{"compound": "Ba₄HfZrO₈", "space_group": "Cmmm", "method": "SevenNet-l3i5 (machine-learned potential)", "formation energy [eV per atom]": -3.11}